At the DFT-PBEsol level, Sn₅ZnSe₃Te₃ (#156) shows a mean atomic volume of 34.9 Å³/atom. According to DFT-PBEsol, ordered GaSe₀.₅S₀.₅ (#10) (+1% [010] uniaxial strain, lateral dimensions fixed) (remark: doubtful) has an electron band mass of 0.37 m₀. At the DFT (r2SCAN) level, HfZr₅C₃N₃ (#8) ((001) plane strained biaxially by -3.6%) shows a computed band gap of 0.00 eV. According to hybrid DFT (HSE06), zirconium platinum silicide (ZrPtSi) (#186) has a computed band gap of 0.00 eV. At the PET-OMat-S (machine-learned potential) level, monoclinic NiWO₄ (uniaxial strain ε = +1.5% along [010]) shows a strain energy Es of 1.376 meV atom⁻¹ and a uniaxial stress (tension positive) of 2.564 GPa. At the G0W0+BSE level, HfSiO₄ (#65) shows an exciton binding energy (lowest direct state) of 0.493 eV and an index of refraction n at a wavelength of 589 nm accounting for electron-hole attraction of 1.951. According to HSE06+D3, C4H8N2O2Se (P-1) (at 4.5 GPa) has a longest C–X distance (X = first-shell neighbor) of 1.394 angstrom and a relative volume change of -17.73 %. According to DFT-PBEsol, the Cu-Au-Sn compound Cu₄AuSn (#5) has an E_form of -0.02 eV atom⁻¹. According to PET-MAD-S 1.6+D3(BJ) (machine-learned potential), CH₄N₂Se (#26) (at a pressure of 3 GPa) has a mean atomic volume of 9.5 Å³/atom. At the DFT-PBEsol level, NaYSSe (#160) shows a lowest optical phonon frequency at Γ (imaginary shown as negative) of 124.2 cm-1. At the DFT (r2SCAN) level, the Ti-Ir compound Ti₂Ir (#227) ((111) plane strained biaxially by +2.4%) shows an a-axis length of 11.72 angstrom, a mass per unit volume of 9.521 g cm⁻³, a mean NN distance of 2.574 angstrom, a smallest first-neighbour distance of iridium of 2.539 angstrom, a longest Ir–X distance (X = first-shell neighbor) of 2.641 angstrom and an ε⊥ (normal to the (111) plane) of -2.851 %. At the r2SCAN+D3(BJ) level, ordered InTe₀.₅Se₀.₅ (#187) (P6̄m2 atomic arrangement with 0% mixed pairs) shows a hole effective mass (harmonic mean over directions) of 0.182 m₀ and a total energy minus that of the P6̄m2 configuration in which 33% of pairs are unlike of -0.209 meV atom⁻¹. According to SevenNet-0 (machine-learned potential), calcium vanadium sulfide (CaVS₃) (#36) has a mean atomic volume of 20.9 Å³/atom. According to rev-vdW-DF2, TiSeS₄ (#10) has a bulk elastic modulus of 39 GPa. According to DFT (r2SCAN), rubidium potassium niobium oxide (Rb₂KNb₃O₉) (#156) (at a pressure of 3 GPa) has a strong-absorption onset (α = 10 μm⁻¹) of 3.681 eV, an optical reflectivity at a wavelength of 589 nm of 16.87 %, a n(589 nm) of 2.394, an extinction coefficient k at 589 nm of 0.000, a n(193 nm) of 0.903 and an extinction coefficient k at 193 nm of 0.740. At the DFT-PBEsol level, barium copper oxide (BaCu₂O₃) (#65) ((001) plane strained biaxially by +1%) shows a mean atomic volume of 15.0 Å³/atom. According to revTPSS, Pb₂H₃I (#164) has a computed band gap of 0.00 eV. According to DFT-PBEsol, ZnZrPd2 (P63/mmc) has a mean atomic volume of 16.6 Å³/atom. At the HSE06+D3(BJ) level, In₃GaTeSe₃ (#8) shows a computed band gap of 0.62 eV. At the DFT-PBEsol level, ordered InP₀.₂As₀.₈ (#44) shows a G_VRH of 27.48 GPa, a Hill Young's modulus EH of 71.12 GPa, a Hill-averaged Poisson ratio of 0.294, a hardness (Vickers, empirical estimate) of 4.150 GPa, an aggregate compressional wave velocity VP of 4.164 km s⁻¹ and an aggregate shear-wave velocity VS of 2.249 km s⁻¹. According to MACE-MPA-0 (machine-learned potential), chalcopyrite CdGeP2 (I-42d) has a bulk elastic modulus of 66 GPa. According to SOGGA11-X, ZnHg6Te7 (R3m) has a computed Eg (direct) of 1.408 eV. According to DFT (r2SCAN), vanadium niobium molybdenum silicide (VNb₂MoSi₄) (#47) (at a pressure of 12 GPa) has an average DOS within approximately ±0.2 eV of the Fermi level of 0.556 states/eV per atom. At the HSE12s level, the Y-Sc-In compound YScIn₆ (#123) shows a computed band gap of 0.00 eV.